First-principles data

formula & system & functional & remark & energy relative to the wz film [meV per formula unit] \\
\hline
lutetium-doped AlN, hexagonal BN-like polymorph with planarity enforced, 16.7% cation-site doping & wz (0001) in-plane lattice, ε$_{∥}$ = 0%, 1 SQS, Al$_{40}$Lu$_{8}$N$_{48}$ & r2SCAN & not checked against measurements & 386.7 \\
planar-constrained hexagonal h-AlN with 16.7% of the cations replaced by Mg and 8.33% by Ta & wz (0001) in-plane lattice, ε$_{∥}$ = 0%, 1 SQS, Al$_{36}$Mg$_{8}$Ta$_{4}$N$_{48}$ & LDA & not checked against measurements & 281.9 \\
layered hexagonal (held flat) GaN & clamped to the wurtzite phase's (0001) plane at +3% biaxial strain & r2SCAN & not checked against measurements & 444.0 \\
boron-doped Al$_{0.75}$Sc$_{0.25}$N, hexagonal BN-like polymorph with planarity enforced, 8.33% cation-site doping & wz (0001) in-plane lattice, ε$_{∥}$ = +3%, 1 SQS, Al$_{32}$Sc$_{12}$B$_{4}$N$_{48}$ & HSE06 on r2SCAN+rVV10 geometries & not checked against measurements & 120.4 \\
boron-doped Al$_{0.67}$Sc$_{0.33}$N, hexagonal BN-like polymorph with planarity enforced, 8.33% cation-site doping & wz (0001) in-plane lattice, ε$_{∥}$ = +1%, 1 SQS, Al$_{28}$Sc$_{16}$B$_{4}$N$_{48}$ & r2SCAN+rVV10 & not checked against measurements & 162.6 \\
lanthanum-doped GaN, hexagonal BN-like polymorph with planarity enforced, 33.3% cation-site doping & wz (0001) in-plane lattice, ε$_{∥}$ = 0%, 1 SQS, Ga$_{32}$La$_{16}$N$_{48}$ & r2SCAN+rVV10 & not checked against measurements & 307.0 \\
layered hexagonal AlN, held flat & on a wurtzite-phase (0001) template at -3% epitaxial strain & PBEsol & not checked against measurements & 664.0 \\
yttrium-doped AlN, hexagonal BN-like polymorph with planarity enforced, 16.7% cation-site doping & wz (0001) in-plane lattice, ε$_{∥}$ = +1%, 1 SQS, Al$_{40}$Y$_{8}$N$_{48}$ & r2SCAN & not checked against measurements & 340.8 \\
scandium-doped GaN, hexagonal BN-like polymorph with planarity enforced, 50% cation-site doping & wz (0001) in-plane lattice, ε$_{∥}$ = +2%, 1 SQS, Ga$_{24}$Sc$_{24}$N$_{48}$ & r2SCAN & not checked against measurements & 103.5 \\
boron-doped AlN, hexagonal BN-like polymorph with planarity enforced, 8.33% cation-site doping & wz (0001) in-plane lattice, ε$_{∥}$ = -3%, 1 SQS, Al$_{44}$B$_{4}$N$_{48}$ & LDA & not checked against measurements & 591.8 \\
gadolinium-doped AlN, hexagonal BN-like polymorph with planarity enforced, 8.33% cation-site doping & wz (0001) in-plane lattice, ε$_{∥}$ = -2%, 1 SQS, Al$_{44}$Gd$_{4}$N$_{48}$ & r2SCAN+rVV10 & not checked against measurements & 581.8 \\
gadolinium-doped AlN, hexagonal BN-like polymorph with planarity enforced, 16.7% cation-site doping & wz (0001) in-plane lattice, ε$_{∥}$ = -3%, 1 SQS, Al$_{40}$Gd$_{8}$N$_{48}$ & PBEsol & not checked against measurements & 531.8 \\